α-cristobalite SiO2(101) surface with 4.9 single silanol groups per nm², band of the Si-O stretch of OH bonded to Si (3 modes per cell) at the reacting site after the step O-HfCl3* + MeNH2 → O-HfCl2(NHMe)* + HCl (earlier: HfCl4 binds at O-H and loses Cl as HCl), 1.6 nm² cell
functional: r2SCAN+rVV10
remark: the product may have lower forms
mean bond distance of the stretching bonds: 1.617 angstrom
Cartesian IFC between the bonded atoms in the bond direction: 28.1 eV/Å²

otherwise H-covered Si(001)-2×1, band of the antisymmetric Si-C stretch of C bonded to four Si (mixed with the rock of SiH3 bonded to C; the lower in wavenumber of 2 such; 2 modes per cell) at the reacting site after the step Si2H6(g) → SiH3* + SiH3* (at the two atoms of one dimer (bare Si and bare C)), 2.4 nm² cell
functional: rev-vdW-DF2
remark: the product may have lower forms
mean bond distance of the stretching bonds: 1.983 angstrom

clean α-Al2O3(0001) surface, band of the symmetric C-H stretch of CH3 bonded to Si (2 modes per cell) at the reacting site after the step SiMe3Cl → SiMe3* + Cl*, 1.4 nm² cell
functional: rev-vdW-DF2
remark: other bonds also changed, which the equation doesn't show; the product may have lower forms
mean bond distance of the stretching bonds: 1.103 angstrom

a-InGaZnO4 (6.9 OH/nm²), band of the Ga-O stretch of O bonded to two Ga and In (one mode per cell) at the reacting site before the step O-GaMe2* + H2O → O-GaMe(OH)* + CH4 (earlier: GaMe3 binds at O-H and loses Me as CH4), 1.2 nm² cell
functional: r2SCAN+rVV10
remark: one small patch, and a learned potential made the glass
mean bond distance of the stretching bonds: 1.885 angstrom
Cartesian IFC between the bonded atoms in the bond direction: 10.9 eV/Å²
fraction of the band's vibrational character from the assigned motion: 58 %

hydroxylated monoclinic HfO2(-111) with terminal and bridging OH densities of 2.3 and 2.3 nm⁻² respectively, band of the symmetric C-H stretch of CH3 bonded to C (one mode per cell) at the reacting site after the step O-H* + Ru(EtCp)(dmpd) → O-Ru(EtCp)* + Hdmpd (dmpd = 2,4-dimethylpentadienyl), 1.3 nm² cell
functional: r2SCAN+rVV10
remark: the product may have lower forms
mean bond distance of the stretching bonds: 1.094 angstrom
Cartesian IFC between the bonded atoms in the bond direction: 29.4 eV/Å²

bare Ir(111) surface, band of the symmetric Mo-F stretch of F bonded to Ir and Mo (mixed with the Ir-Mo stretch of Mo bonded to five F and Ir; skeletal bend at Mo bonded to five F and Ir; the lower in wavenumber of 2 such; one mode per cell) at the reacting site after the step MoF6 → MoF5* + F*, 1.0 nm² cell
functional: DFT-PBEsol
remark: the product may have lower forms
mean bond distance of the stretching bonds: 2.131 angstrom

β-Si3N4(0001) with NH2 and NH coverages of 6.0 and 6.0 nm⁻², band of the N-H stretch of hydrogen-bonded NH bonded to two Si (one mode per cell) at the reacting site after the step N-H* + B2H6 → N-B2H5* + H2, 1.5 nm² cell
functional: rev-vdW-DF2
remark: the product may have lower forms
mean bond distance of the stretching bonds: 1.037 angstrom

bare Ru(0001) surface, band of the symmetric Ru-Si stretch of SiH bonded to three Ru (one mode per cell) at the reacting site after the step SiH3(NiPr2) → SiH3* + NiPr2*, 1.0 nm² cell
functional: r2SCAN+rVV10
remark: the product may have lower forms
mean bond distance of the stretching bonds: 2.338 angstrom
Cartesian IFC between the bonded atoms in the bond direction: 7.9 eV/Å²

bare Mo(110) surface, band of the C-H stretch of CH3 bonded to N (the higher in wavenumber of 2 such; 2 modes per cell) at the reacting site before the step NMe2* → NMe* + CH3* (earlier: NMe2 is adsorbed alone), 1.1 nm² cell
functional: DFT-PBEsol
mean bond distance of the stretching bonds: 1.110 angstrom

hydroxylated m-ZrO2(-111) with 4.5 bridging OH/nm², band of the O-H stretch of OH bonded to Hf and two Zr (one mode per cell) at the reacting site after the step O-H* + O-HfCl3* → (O)2HfCl2* + HCl (earlier: HfCl4 binds at O-H and loses Cl as HCl), 1.3 nm² cell
functional: DFT-PBEsol
remark: the product may have lower forms
mean bond distance of the stretching bonds: 0.978 angstrom